DFT results

compound & symmetry & theory & V/N [Å³/atom] \\
\hline
Mg2HfSnO6 & R3 & SevenNet-0 (machine-learned potential) & 11.6 \\